First-principles data

HSE06 on r2SCAN geometries gives an O atom (bonded to 1 In, 1 Ga and 1 Zn; 2.29 Å from the defect) at interstitial H (charge -1; as a hydroxyl; nearest metals Zn at 2.4 Å, In at 2.7 Å, Zn at 2.8 Å, In at 2.9 Å and In at 2.9 Å) in low-density amorphous structure of InGaZnO4 at 5.24 grams per cubic centimetre (remark: such values missed their lab check; a learned potential made the glass; it may ionize in a larger cell; metals trap two of the electrons, and in HSE06 such forms are almost never as stable as charge +1) a ¹⁷O quadrupole coupling constant (C_Q) of 5.63 MHz.